Calculated properties

[HSE06 hybrid DFT] beta-Si3N4, C-for-Si substitution, charge -1, spin 1/2, about C1 symmetry, nucleus: N with 1 C at 1.44 Å and 2 Si at 1.75 to 1.76 Å, 1.44 Å from the atom with the most spin (remark: this charge is never the stable one): a_iso(¹⁴N) = -4.20 MHz, dipolar hyperfine coupling T of ¹⁴N (A∥ = A_iso + 2T) = 2.77 MHz, quadrupolar coupling constant C_Q for nitrogen-14 = -3.49 MHz, electric field gradient asymmetry parameter = 0.85, site spin magnetisation (Voronoi-cell integration) = 0.053 electrons, s-projected spin magnetization within the atom's PAW sphere = -0.001 electrons